When the (112̄0) surface plane of PdCoO₂ delafossite (8.4 Å thick layer) is calculated with PBEsol, the surface energy is 1.72 J/m2.

We ran MACE-MPA-0 (machine-learned potential) on a neutral Ga-on-Cd antisite (site 2 of 2) in LiCdGa2 (P2/m) (24-atom cell, from the pure elements) and found that its formation energy is -0.02 eV.

When the Fe(Mo) defect (site 2 of 2) in WMo₂S₆ (Cm, no. 8) (site fraction 1/6) is calculated with LDA (remark: doubtful: the moment doesn't fit the electron count, so bands are partly filled on this k-mesh), the net spin moment of the cell is 1.801 μB and the largest spin moment on one atom is 1.023 μB.

We ran PBE on the (110) surface plane of WMo₃ (Cmme, no. 67) (3.9 Å thick layer) and found that its surface energy is 3.02 J/m2.

When the (010) surface plane of SnGeN₂ (Ima2, no. 46) (11.7 Å thick layer) is calculated with HSE06, the electron affinity is 3.56 eV.

When the (10-10) surface of HfMoP (P-62m) (18.0 Å film) is calculated with PBE (remark: doubtful: the k-mesh, or the interpolation on it, may be too coarse), the density of states within about 0.2 eV of the Fermi level is 0.498 states/eV per atom.

When MnReSb₈ (P1, no. 1) is calculated with MACE-MPA-0 (machine-learned potential), the bulk modulus is 48 GPa.

When W₂MoSi₅Ge (C2, no. 5) is calculated with PBEsol, the volume is 13.5 Å³/atom.

When the (112̄0) surface plane of GaAl₂P₃ (P3m1, no. 156) (9.6 Å thick layer) is calculated with LDA, the mean distance to the nearest neighbour is 2.322 Å, the distance between the film's outermost nuclei is 8.049 Å and the shortest distance between two atoms is 2.293 Å.

We ran rev-vdW-DF2 on a sheet of molybdite (molybdic anhydride) (layer count 1) and found that its mean electron effective mass is 0.60 m_e.

We ran PBEsol on the (010) surface plane of TaNbP₂ (Pc, no. 7) (14.1 Å thick layer) and found that its mean distance to the nearest neighbour is 2.474 Å, its distance between the film's outermost nuclei is 13.09 Å and its shortest distance between two atoms is 2.362 Å.

We ran r²SCAN on the V(O)[0] defect (next to 1 Ga and 3 In) in AlIn₂GaO₆ (P6̄m2, no. 187) (vs. pure elements, 40 atoms/cell) (remark: doubtful: it includes the strain energy of another functional's geometry) and found that its formation energy is 4.85 eV.

We ran PBE on the Ga(Si) defect in Ge₅Si (Cm, no. 8) (+1.5% (112̄0) biaxial strain ({110} of the parent cubic lattice), 11.1% Ga-doped) and found that its lattice constant a is 7.104 Å, its lattice constant b is 4.017 Å, its lattice constant c is 10.03 Å, its mean distance from the doped site to its 4 nearest neighbours is 2.494 Å and its change in volume per atom is 0.003 %.

We ran LDA on the V(N)[0] defect in 2H-aluminium nitride (Al-rich case, periodic cell with 36 atoms) and found that its formation energy is 3.16 eV.

When the (010) surface plane of TaVP₂ (Imm2, no. 44) (8.2 Å thick layer) is calculated with PBE, the surface energy is 2.68 J/m2.

We ran PBEsol on a neutral Si vacancy (site 3 of 7) in GeSi7 (P1) (32-atom cell, Ge-rich) and found that its formation energy is 3.08 eV.

We ran PBE0@PBE on a sheet of Sb₄SSeTe₄ (Cm, no. 8) (layer count 1) and found that its theoretical band gap is 1.77 eV.

We ran PET-MAD-S 1.6 (machine-learned potential) on the (001) surface plane of lanthanum orthoniobate (I4₁/a, no. 88) (11.7 Å thick layer) and found that its surface energy is 0.81 J/m2.

We ran r²SCAN on the (110) surface of AlSb (F-43m) (6.6 Å film) and found that its electron affinity is 4.87 eV. When it is measured, the electron affinity is 3.65 eV (single crystal, (110) face, photoelectric threshold minus gap).

We ran LDA on Heusler LiAg₂In (Fm3̄m, no. 225) and found that its density of states within about 0.4 eV of the Fermi level is 0.291 states/eV per atom.

When the (010) surface plane of TlTaS₃ (Pnma, no. 62) (3.5 Å thick layer) is calculated with r²SCAN, the mean distance to the nearest neighbour is 2.400 Å, the distance between the film's outermost nuclei is 2.736 Å and the shortest distance between two atoms is 2.221 Å.

We ran PBE on the (100) surface plane of Mg₃Zn₂O₅ (C2/m, no. 12) (4.4 Å thick layer) and found that its electron affinity is 4.04 eV.

When a sheet of Mo₂Se₂STe is calculated with r²SCAN, the electron affinity is 4.00 eV.

We ran HSEsol on the (010) surface plane of Hg₂ZnTe₃ (Imm2, no. 44) (13.8 Å thick layer) and found that its theoretical band gap is 1.22 eV.

When a sheet of In₂SeS (R3m, no. 160) (4-layer) is calculated with LDA (remark: doubtful: the run may have ended in a false, metastable or unconverged electronic or spin state), the ionization energy is 6.09 eV.

When a sheet of Al5In3Ga4Te2Se10 is calculated with PBE+D4 (remark: doubtful), the electron affinity is 3.82 eV.

We ran optB86b-vdW on the Ge(Sb) defect (6-fold site) in calcium diantimonide (P2₁/m, no. 11) (site fraction 1/16) and found that its density of states within about 0.4 eV of the Fermi level is 0.311 states/eV per atom.

When a neutral N vacancy in TaNbCN (Pmm2) (32-atom cell) is calculated with PBEsol, the density of states within about 0.4 eV of the Fermi level is 0.489 states/eV per atom.

When a (11-20) film of BaSrO₂ (t_film ≈ 8 Å, surface ∥ parent {110}_cubic, outermost Ba → Pb) is calculated with HSE06@PBE, the theoretical smallest direct gap is 4.120 eV.

We ran r²SCAN on the (001) surface of Mg2ZnO3 (Immm) (9.1 Å film) and found that its theoretical smallest direct gap is 1.887 eV.

We ran PBEsol on the V(In)[0] defect in Al₃InP₄ (P4̄3m, no. 215) (supercell of 32 atoms) (remark: doubtful: the moment doesn't fit the electron count, so bands are partly filled on this k-mesh) and found that its net spin moment of the cell is 1.889 μB and its largest spin moment on one atom is 0.142 μB.

When HfNF (P1̄, no. 2) is calculated with PET-MAD-S 1.6 (machine-learned potential), the bulk modulus is 115 GPa.